[LAK] Fe2VCSn (P4/mmm) (remark: not the ground state): net spin moment = 1.0 μB/atom
[PET-MAD-S 1.6 (machine-learned potential)] Ca2N2Br (C2/c): volume = 18 Å³ per atom